Crystal & Space group & System & measured & Theory & Remark & Result \\
\hline
Ag2ZnI4 & Pmn21 & point defect Li_Zn, 1 of 4 replaced & - & MS-PBEl & - & calculated widest DOS gap near the Fermi level E_F 2.490 eV; calculated energy gap between occupied and unoccupied states 0.000 eV \\
Bi3InS6 & Cm & point defect Zn_Bi (site 3 of 3), 1 of 9 replaced & - & DFT-HSE06 & doubtful: the k-mesh, or the interpolation on it, may be too coarse & calculated widest DOS gap near the Fermi level E_F 1.410 eV; total magnetic moment per cell 0.500 μ_B \\
ordered GaSe0.75S0.25 & Pmc21 & - & - & HISS & - & calculated widest DOS gap near the Fermi level E_F 2.253 eV; calculated energy gap between occupied and unoccupied states 2.253 eV \\
Cs2SnCl3Br & I4mm & point defect Sb_Sn, 1 of 5 replaced & - & DFT-r2SCAN & - & calculated widest DOS gap near the Fermi level E_F 0.918 eV; calculated energy gap between occupied and unoccupied states 0.000 eV \\
In3N2P & Cc & As substituting for P, 1 in 6 & - & r²SCANh & - & calculated widest DOS gap near the Fermi level E_F 0.240 eV; calculated energy gap between occupied and unoccupied states 0.240 eV \\
Pb3SnSe4 & I4/mmm & - & - & DFT-HSE06 & - & calculated widest DOS gap near the Fermi level E_F 0.213 eV; calculated energy gap between occupied and unoccupied states 0.213 eV \\
Cu2ZnSnS4 & P-42m & neutral point defect v_Cu, simulation box of 32 atoms & - & DFT-r2SCAN & - & calculated widest DOS gap near the Fermi level E_F 0.464 eV; calculated energy gap between occupied and unoccupied states 0.000 eV \\
hexagonal GeO2 & - & point defect Pt_Ge, 1 of 9 replaced & undoped GeO2 (hexagonal, quartz type, P3121): band gap = 6.6 eV & r²SCAN0 & - & calculated widest DOS gap near the Fermi level E_F 3.263 eV; calculated energy gap between occupied and unoccupied states 3.263 eV; total magnetic moment per cell 2 μ_B; largest atomic spin magnetic moment 0.838 μ_B \\
YRhF6 & R-3 & neutral point defect Rh_Y, simulation box of 32 atoms & - & DFT-PBEsol & - & calculated widest DOS gap near the Fermi level E_F 0.338 eV; calculated energy gap between occupied and unoccupied states 0.338 eV \\
ScInAl2N4 & C2/m & - & - & DFT-HSE06 & - & calculated widest DOS gap near the Fermi level E_F 3.242 eV; calculated energy gap between occupied and unoccupied states 3.242 eV \\
YAlO2S & P4mm & - & - & BLYP & - & calculated widest DOS gap near the Fermi level E_F 3.411 eV; calculated energy gap between occupied and unoccupied states 3.411 eV \\
ZnIn2SSe3 & P1 & neutral point defect Se_S, simulation box of 35 atoms & - & r²SCAN+rVV10 & - & calculated widest DOS gap near the Fermi level E_F 1.539 eV; calculated energy gap between occupied and unoccupied states 1.539 eV \\